According to r2SCAN+rVV10, the etch step (*N)2ZrF2 + HF(g) → (*N)ZrF3 + *NH (HF breaking the Zr-N back bond; once the site has reacted with 1 HF; Zr in place of the reacting Si atom; the site also has a dative bond to *NH; the site also has a dative bond to *NH2) on (0001)-oriented β-Si₃N₄ covered by NH₂ and NH species at respective areal densities of 6.0 and 6.0 per nm² (simulation cell of 1.50 nm²) (remark: the saddle covers only a later part of the step; the saddle may be that of another motion) has a Zr-F distance at the transition state (a bond that the reaction forms) of 1.98 Å, a N-H distance at the transition state (a bond that the reaction forms) of 1.01 Å, a scissile F–H bond length in the transition structure of 3.68 Å and a scissile Zr–N bond length in the transition structure of 3.37 Å.